Calculated properties

- gaseous Sr(OH)2, name: dihydroxostrontium: binary-encounter-Bethe (BEB) theory on G0W0 levels//ωB97X-D3(BJ) (remark: not checked against measurements) electron energy at the peak of the ionization cross section 72 eV
- gaseous PO(OMe), name: methoxooxophosphorus: binary-encounter-Bethe (BEB) theory on G0W0 levels//ωB97X-D3(BJ) (remark: not checked against measurements) electron energy at the peak of the ionization cross section 84 eV